Calculated properties

| compound | symmetry | system | theory | remark | classical activation energy for hole capture at charge +2, from the CC diagram [eV] |
|---|---|---|---|---|---|
| monoclinic HfO2 | No. 14 | C at the O position next to H in an interstitial position, O site type: 3 × Hf at mean 2.08 Å, spin polarization 0 μB at q = +3 and 1 μB at q = +2, metastable minimum used for q = +3 | HSE06 | it has rearranged away from the named sites; one charge is never the lowest (negative U); the carrier changes its orbital on the way; one vibration describes it poorly; the host also self-traps holes; such barriers missed their lab check, and real ones can be far lower | 0.05 |